Calculated properties

Within r2SCAN+rVV10, a neutral In vacancy (site 2 of 7) in In7GaPAs7 (space group P1) (32-atom cell) is found to have a calculated gap between filled and empty levels of 0.000 eV.
ZnCd4S2Te3 (space group Cm, No. 8) was studied in DFT-PBEsol, where its volume equals 28.7 Å³/atom.
A substitutional bromine impurity at the tellurium site (site 1 of 2) in Sc4AsTe3 (space group I4/mmm, No. 139) (1 of 12 replaced) was studied in DFT-HSE06, where its substitution energy equals 0.74 eV.
A substitutional zinc impurity at the palladium site (site 1 of 4) in Ca2Pd9Bi intermetallic (space group P4/mmm, No. 123) (1 of 18 replaced) was studied in DFT-r2SCAN, where its lattice constant a equals 4.152 Å, its lattice constant c equals 11.95 Å, its mean distance from the doped site to its 12 nearest neighbours equals 2.831 Å and its change in volume per atom equals 0.225 %.